Simulation summary

crystal & symmetry & system & theory & a-axis lattice constant [Å] & length of lattice vector c [Å] & doped-site bond distance d_avg, averaged over the 13 nearest neighbours [Å] & relative variation of the volume per atom [%] \\
\hline
Mg3La4Y & P4/mmm & Sr_La defect (13-fold site), 1 in 16 & r2SCAN & 3.963 & 16.78 & 3.783 & 0.939 \\